Calculated properties

As1 Ge1 S2 Sc1 (Pmn21) / HSE06 / computed least direct gap 1.99 eV
Cs2PbCl6 (P-3m1) / r2SCAN+rVV10 / computed band gap 1.67 eV
Ag2 Bi2 Sr1 (P4/nmm) / GGA-PBE / formation energy -0.34 eV per atom
Al2 Dy1 La5 (Amm2) / GGA-PBEsol / density 6.63 g/cm³ / states at Fermi level 1.25 per eV per atom
Cd1 Ge1 Hg1 Se4 (I-4) / r2SCAN+rVV10 / volume 26.4 Å³ per atom
Cs2 F4 H2 Sn1 (C2/m) / r2SCAN+rVV10 / density 4.64 g/cm³ / energy above competing phases 31 meV/atom / cohesive energy 3.63 eV/atom
PbFCl-type calcium bromide fluoride (P4/nmm) / r2SCAN+rVV10 / change of the mean refractive index with pressure 26.30 10⁻³ per GPa / largest stress-optic coefficient 13.6 per TPa / largest acousto-optic figure of merit for longitudinal sound 42.77 10⁻¹⁵ s³/kg / largest Brillouin figure n⁷p²/ρv 242.7 10⁻⁹ m² s/kg
N2 Sr1 Ti1 (I-42d) / r2SCAN with independent particles and HSE06's gap / electronic permittivity by independent particles 6.00 / Abbe number 13.1 / spread of the onset of absorption between polarisations 0.03 eV / limiting solar efficiency of a film 500 nm thick 0.6 % / absorption coefficient at 589 nm 0.00 per μm
Ga3TaSi2N4 (P-6m2) / r2SCAN+rVV10 / magnetic moment 0.00 μB per atom
H2 N2 Sn1 (I-42d) / r2SCAN+rVV10 / magnetic moment 0.00 μB per atom
Ga4 P4 S1 Zn1 (Imm2) / r²SCAN / electronic permittivity 8.53 / lowest optical vibration at Γ 81 cm⁻¹ / highest vibration at Γ, with the longitudinal shift 401 cm⁻¹
Cs1 Lu1 O2 (Ima2) / r²SCAN / volume 22.7 Å³ per atom
Zr2Te3I (P3m1) / rev-vdW-DF2 / magnetic moment 0.00 μB per atom
HgCd(SeCN)4 (I-4) / r²SCAN / density 3.79 g/cm³ / energy above competing phases 392 meV/atom / cohesive energy 4.13 eV/atom
P3 Te2 Zr4 (R-3m) / r2SCAN+rVV10 / root-mean-square Fermi velocity 4.68 10⁵ m/s / lowest plasma frequency of any direction 2.72 eV / resistivity times mean free path 22.2 10⁻¹⁶ Ω m² / resistivity times mean free path, along the best axis 20.1 10⁻¹⁶ Ω m² / resistivity times mean free path, along the worst axis 28.1 10⁻¹⁶ Ω m² / highest plasma frequency of any direction 3.55 eV
perovskite ThTaN3 / r2SCAN+rVV10 / hole mass in the heaviest direction 0.30 mₑ / holes' distance to the next band at their edge 0.00 eV / electrons' least distance to the next band, among the states near their edge 0.00 eV / holes' least distance to the next band, among the states near their edge 0.00 eV / distance from the electrons' edge to the other spin's 0.00 eV / distance from the holes' edge to the other spin's 0.00 eV
Ge1 Mo1 Si1 (I4mm) / r²SCAN / formation energy -0.26 eV per atom
CsWO3(OH) (P21/c), window: 600 1400 / GGA-PBEsol / strongest Raman line between 600 and 1400 cm⁻¹ 680 cm⁻¹ / scattering efficiency of the strongest Raman line between 600 and 1400 cm⁻¹ 963.2 10⁻⁹ per cm and steradian / scattering efficiency of all the Raman lines between 600 and 1400 cm⁻¹, longitudinal ones aside 1636.3 10⁻⁹ per cm and steradian / share of the strongest Raman line between 600 and 1400 cm⁻¹ in the spectrum's area 28 % / highest vibration at Γ, without the longitudinal shift 3342 cm⁻¹
Na2 O20 P1 Si2 Sr2 Ti4 V1 (Pc) / r²SCAN / electronic permittivity 3.50 / lowest optical vibration at Γ 37 cm⁻¹ / highest vibration at Γ, with the longitudinal shift 1099 cm⁻¹ / mean frequency of the polar vibrations 179 cm⁻¹
B2 Cs1 Nb1 O6 (Cm) / optB86b-vdW / density 3.84 g/cm³ / energy above competing phases -11 meV/atom
Ba1 Ge2 K2 O12 Te2 (P-3), element: K / r²SCAN / field gradient Vzz at K -6.12 10²¹ V/m² / asymmetry η of the gradient at K 0.00 / quadrupole coupling of ³⁹K 8.92 MHz / quadrupole resonance frequency of ³⁹K 4.46 MHz
As2 Br1 Cl1 Hg4 (Pmma) / r2SCAN+D4 / holes' least distance to the next band, among the states near their edge 0.00 eV / hole mass in the lightest direction 0.16 mₑ / hole mass in the heaviest direction 7.88 mₑ / holes' distance to the next band at their edge 0.18 eV / mean mass of the heavier carrier 0.44 mₑ
Ba1 Sn3 (P63/mmc) / GGA-PBEsol / formation energy -0.53 eV per atom; vs experimental value: formation enthalpy = -46.5 kcal/mol (298 K)
CaPbSn (Cmcm) / PBEsol, at 300 K with vibrations / volume at 300 K with vibrations by PBEsol 28.58 Å³ per atom